{"compound": "AlCuSi2O6", "space_group": "#15", "method": "PBEsol", "calculated band gap [eV]": 2.62}
{"compound": "niobium dioxide", "space_group": "#141", "system": "biaxially strained by -3% in the (001) plane", "method": "PBEsol", "calculated band gap [eV]": 0.00, "expt.": "unstrained NbO2 (I41/a): band gap 0.88 eV"}
{"compound": "VTaSe5", "space_group": "#6", "system": "biaxially strained by -1% in the (001) plane", "method": "HSE03", "calculated band gap [eV]": 0.59}
{"compound": "β-silicon nitride", "method": "PBEsol", "calculated band gap [eV]": 4.14, "expt.": "Si3N4 (amorphous): band gap 5.0 eV (approximate value)"}